Computed values

disordered RuO2 layer on Ru(0001), with 3.8 OH per nm² (a model of ruthenium's native oxide), reaction O-[C3H9Si]* + MoCl5 → O-MoCl4* + [C3H9Si]Cl at a full inhibitor layer of (dimethylamino)trimethylsilane (bound by SiMe3(NMe2) + H* → SiC3H9* + C2H7N; 2.5 per nm²), less one molecule per cell,, 1.57 nm² cell, gas at 10 Pa by transition-state theory on r²SCAN+rVV10 (remark: not checked against measurements; a surface atom is drawn up, over an unknown barrier; an unconfirmed saddle; one patch of a glass that a learned potential made; other bonds change too; with estimated vibrations) -> log10 A (s⁻¹), reaction from the adsorbed state, 400 °C 13.2, log10 of the first-order rate constant for reaction of the adsorbed species, in s⁻¹, at 400 °C -3.8
amorphous indium gallium oxide (1:1 In:Ga) with one O replaced by N, four-coordinate oxygen site, bonds before substitution 1.89, 1.92 and 2.20 Å to Ga and 2.16 Å to In, εF at the CBM, ½N₂ and ½O₂ as references by r2SCAN meta-GGA (remark: a learned potential made the glass; not checked against measurements, and a related check on crystals missed; a single hole may be bound too weakly; one site in one model) -> E_form, charge state 0 4.93 eV
polar Pca2₁ phase of Hf₀.₅Zr₀.₅O₂ with 6.25 cat.% Gd and compensating vacancies on 1.56% of O sites, (111) film, -1% biaxial strain, Hf₁₅Zr₁₅Gd₂O₆₃ SQS cell, homogeneous polarization switching with polar and spacer layers interchanged by r²SCAN+rVV10 -> average displacement of the anions with respect to the cations 0.555 Å, effective anion charge averaged over the switching path -1.96 e
a-InGaZnO₄ (low density, 5.24 g/cc), O atom (bonded to 2 In and 1 Ga; 2.53 Å from the defect) at interstitial H (charge -1; as a hydroxyl; nearest metals Ga at 2.4 Å, Zn at 2.5 Å, Ga at 3.1 Å, Ga at 3.6 Å and Zn at 3.6 Å) by r2SCAN meta-GGA (remark: such values missed their lab check; a learned potential made the glass; it may ionize in a larger cell; metals trap two of the electrons, and in HSE06 such forms are almost never as stable as charge +1; includes a lasting rearrangement of the glass) -> ¹⁷O NMR quadrupolar coupling parameter C_Q -5.10 MHz, η (EFG) 0.78
gaseous 1-methoxy-2-methyl-2-propanol (Hmmp), O atom (bonded to H and C), free molecule by r²SCAN+rVV10 -> length of the O–H bond 0.96 Å, length of the O–C bond 1.43 Å
Ge(100)-(2×1) with 0.5 ML OH and 0.5 ML H (one of each on every dimer, OH all on one side of the row), band of the Ge-H stretch of GeH bonded to three Ge (one mode per cell) at the reacting site after the step O-H* + Hf(NMe2)4 → O-Hf(NMe2)3* + HNMe2, cell area 1.3 nm² by r²SCAN+rVV10 (remark: the product may have lower forms) -> harm. freq. 2090 cm^-1, ν_anh (Morse estimate) 2010 cm^-1, harmonic wavenumber after deuteration (H → D) 1488 cm^-1
NH₃* → NH₂* + H* on Ru(101̄5) precovered with 8.9 O/nm², surface cell area 1.35 nm² by r²SCAN+rVV10//rev-vdW-DF2 (remark: the same calculation in rev-vdW-DF2 missed its lab check on clean surfaces' barriers; the barrier may be too high, as the path starts above the reactants' lowest state; the layer rearranges into a higher form than its reference, and a lower one may exist; the search may have missed a lower arrangement of the layer) -> transition-state energy relative to that on the clean surface, both referenced to the gas phase 0.94 eV
a-Ta₂O₅ (4.7 OH/nm²), reaction Ru(C6H6)(chd) → Ru(C6H6)* + chd (Ru(C6H6)(chd) = (benzene)(1,3-cyclohexadiene)ruthenium), cell footprint 1.27 nm², gas pressure set to 10 Pa by transition-state theory on optB88-vdW//r²SCAN+rVV10 (remark: r2SCAN+rVV10 missed its lab check on sticking probabilities; a lower path may exist; one patch of a glass that a learned potential made; the saddle may be that of another motion; the slab has a lower form; with estimated vibrations) -> log10 of the first-order rate constant for reaction of the adsorbed species, in s⁻¹, at 250 °C -8.2
gas-phase DEA pathway from Zr(SH)₂ to the fragment anion SH⁻ and its neutral counterpart Zr(SH) by B2GP-PLYP-D3(BJ)//ωB97X-D3(BJ) (remark: not checked against measurements; a ground state's spin is unsure) -> thermochemical threshold Eth(0 K) 2.02 eV
gaseous Zr(SH)4⁺, doublet, cation of: tetrakis(sulfanyl)zirconium by ωB97X-D3(BJ) -> Zr partial atomic charge (Hirshfeld) 0.64 e, least positive Hirshfeld charge on one sulfanyl ligand 0.01 e, most positive Hirshfeld charge on one sulfanyl ligand 0.17 e, Hirshfeld spin population on the Zr atom -0.02, lowest Hirshfeld spin population on one sulfanyl ligand 0.01, highest Hirshfeld spin population on one sulfanyl ligand 0.49
ScPt2In [Fm-3m], r2SCAN structure by r²SCAN + spin-orbit coupling + Boltzmann transport with a constant mean free path (remark: the same calculation in r2SCAN missed its lab check; the lattice has imaginary phonons at 295 K in one or more functionals) -> weak-field ordinary Hall coefficient at 295 K 0.214 ×10⁻¹⁰ m³/C
Cu [Fm-3m], step along [1-12] on the (110) surface, unreconstructed, one layer high, from the vicinal (7 5 -1) surface with terraces 6.2 Å wide by LDA on rescaled PBEsol geometries (remark: rough, as it depends on the slab's thickness; such dipoles came out smaller than the few measured ones) -> step-induced dipole moment μ per edge repeat (μ > 0 lowers the work function) 0.024 D
charge-compensated Gd/Ce co-doped polar orthorhombic Hf₀.₅Zr₀.₅O₂ (Pca2_1) with Gd on 12.5% and Ce on 6.25% of cation sites and vacancies on 3.12% of O sites, zero external stress, random alloy modelled by one Hf₁₃Zr₁₃Gd₄Ce₂O₆₂ SQS by r²SCAN+rVV10 (remark: the polar phase is strongly distorted; a more distorted form of the stress-free polar phase is lower) -> Gd effective coordination number 7.2, average bond length of Gd 2.341 Å, Hf effective coordination number 6.6, average bond length of Hf 2.133 Å, Zr effective coordination number 6.4, average bond length of Zr 2.138 Å
amorphous HfO2 with 6.7 OH per nm², reaction O-H* + Mo(C6H6)2 → O-Mo(C6H6)(C6H6·H)*, 1.19 nm² cell by r²SCAN+rVV10 (remark: this method missed its lab check on barriers; a lower path may exist; a structure isn't fully relaxed; one patch of a glass that a learned potential made) -> transition-state energy relative to the separated reactants 0.47 eV
OH-terminated α-cristobalite SiO₂(101) bearing 4.9 single Si–OH groups per square nanometer, C atom (in C8H19MoN2O; bonded to N and 3 C; one of 2 alike) of the adsorbed product of the step O-Mo(NtBu)2(NMe2)* + H2O → O-Mo(NtBu)2(OH)* + HNMe2 (earlier: Mo(NtBu)2(NMe2)2 binds at O-H and loses NMe2 as HNMe2), adsorbed at an areal density of 0.61/nm² by r²SCAN ΔSCF on r²SCAN+rVV10 geometries (remark: not checked against measurements; the product may have lower forms) -> core-level C 1s binding-energy shift (relative to C bonded to N and 3 C in gaseous Mo(NtBu)2(NMe2)2) 0.42 eV, initial-state part of the C 1s shift (relative to C bonded to N and 3 C in gaseous Mo(NtBu)2(NMe2)2) 0.84 eV, final-state (screening) part of the C 1s shift (relative to C bonded to N and 3 C in gaseous Mo(NtBu)2(NMe2)2) -0.42 eV
wurtzite AlN with Y on 8.33% of the cation sites, (0001) film at +2% biaxial strain, one quasi-random Al44Y4N48 cell by r²SCAN+rVV10 -> Al effective coordination number 4.0, average bond length of Al 1.917 Å, Y effective coordination number 4.2, average bond length of Y 2.219 Å, N effective coordination number 3.8, average bond length of N 1.925 Å
gaseous AgBr, name: silver monobromide by PBE0-D3(BJ)//ωB97X-D3(BJ) (remark: not checked against measurements) -> vertical electron affinity (VEA) 1.47 eV, AEA 1.57 eV, anion vertical detachment energy 1.67 eV
SiH₂SiH₂(ads) → 2 SiH₂(ads) on NiSi(111) with Ni/Si termination by r²SCAN+rVV10//rev-vdW-DF2 (remark: not checked against measurements) -> energy of reaction with all species adsorbed separately -0.03 eV
clean NiAl(110), Ti atom (bonded to 4 F, and to Ni of the surface) of intact adsorbed TiF4, adsorbed at an areal density of 1.08/nm² by r²SCAN on r²SCAN+rVV10 geometries -> ground-state QTAIM charge of Ti 1.99 e, final-state Bader charge of Ti, including the core-hole charge 1.63 e, number of electrons gained by the adsorbate on core-hole formation from Bader analysis, which overestimates the charge transfer 1.26
hexagonal WAl₅ [P6₃22] by TASK (remark: not checked against measurements) -> total Fermi surface area, summed over both spins 12.0 Å⁻², ⟨vF⟩ 8.84 ×10⁵ m/s, density of states at the Fermi level 0.133 states/(eV atom)
Mo(N(CH3)2)3(NH3) adsorbed on Mo/N-terminated β-Mo2N(001) by RPBE//rev-vdW-DF2 (remark: the same calculation in rev-vdW-DF2 missed its lab check) -> formation energy w.r.t. Mo(s) + CH₄(g) + NH₃(g) + H₂(g) 7.40 eV
reactant complex of the gas-phase reaction CoCp(CO) + Si(OH)(NH2)3 → CoH(OSi(NH2)3)Cp(CO), triplet; second reactant: a molecular model of a silanol on nitride; surface modeled: silicon nitride by PBE0-D3(BJ)//ωB97X-D3(BJ) (remark: not checked against measurements) -> enthalpy change from the free reactants at 298 K -64.3 kJ/mol
wurtzite ZnO with 25% Ca on the cation sublattice, (0001) film, -3% biaxial strain, one Zn₃₆Ca₁₂O₄₈ SQS, single-domain by r2SCAN meta-GGA (remark: not checked against measurements) -> piezoelectric coefficient e33 1.17 C m⁻², piezoelectric coefficient e31 -0.71 C m⁻², piezoelectric coefficient e15 -0.62 C m⁻², effective e31 of a clamped film -1.36 C m⁻²
a stack of GeO2 on Ge(111), interface 1 by HISS (remark: one small model of the interface; the same calculation in HSE06 missed its lab check) -> VBO, Ge relative to a-GeO₂, Ev(Ge) − Ev(a-GeO₂) 3.80 eV, conduction band edge offset between Ge and amorphous GeO₂ (positive when the Ge edge is lower) 1.56 eV